Calculated properties

[r²SCAN] monoclinic Zr₈C₃N₄ [C2/m, No. 12], neutral carbon on the nitrogen site (CN) (site 3 of 3), 30-atom cell, from the pure elements: defect formation energy = 1.72 eV
[PBEsol] hexagonal ZrCu₅ [P6/mmm, No. 191], neutral copper vacancy (VCu) (12-fold site), 36-atom cell, Cu-rich: defect formation energy = 1.19 eV
[HSE06] InGa5P6 [P-4m2], neutral Ga-on-P antisite (site 2 of 3), 24-atom cell, from the pure elements (remark: doubtful: it includes the strain energy of another functional's geometry): defect formation energy = 2.49 eV
[WC] monoclinic MgCd₂HgS₄ [Pm, No. 6], neutral interstitial hydrogen atom (Hᵢ), 32-atom cell, from the pure elements (remark: doubtful: it includes the strain energy of another functional's geometry): defect formation energy = 1.29 eV
[PET-OMat-S+D3(BJ) (machine-learned potential)] monoclinic CdZn₅S₅Se [Cm, No. 8], neutral sulfur vacancy (VS) (site 2 of 5), 36-atom cell, from the pure elements: defect formation energy = 3.63 eV
[rVV10] monoclinic ZrNbSe₂Te₂ [P2/m, No. 10], neutral selenium vacancy (VSe), 24-atom cell, from the pure elements: defect formation energy = 1.98 eV
[PBEsol] tetragonal LaRu₂Sb₂ [P4/nmm, No. 129], neutral lanthanum vacancy (VLa), 30-atom cell, from the pure elements: defect formation energy = 4.55 eV
[MACE-MPA-0 (machine-learned potential)] CaSn2Sb [P4/mmm], neutral Sb-on-Sn antisite, 32-atom cell, from the pure elements: defect formation energy = 0.04 eV
[r2SCAN+D3(BJ)] LaSc2Zn [P4/mmm], neutral La-on-Sc antisite, 32-atom cell, from the pure elements: defect formation energy = 0.13 eV
[HSE06] tetragonal InAl₂NAs₂ [I4̄m2, No. 119], neutral arsenic self-interstitial (Asᵢ), 30-atom cell, from the pure elements (remark: doubtful: it includes the strain energy of another functional's geometry): defect formation energy = 0.07 eV
[PBEsol] orthorhombic Mo₃RuIrPt [Amm2, No. 38], neutral molybdenum on the iridium site (MoIr) (site 1 of 2), 36-atom cell, from the pure elements: defect formation energy = 0.72 eV
[r²SCAN] SrAu3In3 [Pmmn], neutral B interstitial, 28-atom cell, from the pure elements (remark: doubtful): defect formation energy = 2.13 eV
[r2SCAN+SOC] tetragonal CaAu₂Ge₂ [I4/mmm, No. 139], neutral calcium on the gold site (CaAu), 25-atom cell, from the pure elements (remark: doubtful: it includes the strain energy of another functional's geometry): defect formation energy = -0.48 eV
[PBEsol] tetragonal SrCu₃O₄ [P4/mmm, No. 123], neutral strontium vacancy (VSr), 32-atom cell, from the pure elements: defect formation energy = 5.82 eV
[PBEsol] tetragonal NaBa₄CuC₂O₁₀ [I4̄2m, No. 121], neutral carbon vacancy (VC), 36-atom cell, from the pure elements: defect formation energy = 6.55 eV
[PBEsol] BiSb3SeTe5, neutral Sb vacancy (site 3 of 3) in a sheet, 20-atom cell, from the pure elements: defect formation energy = 1.55 eV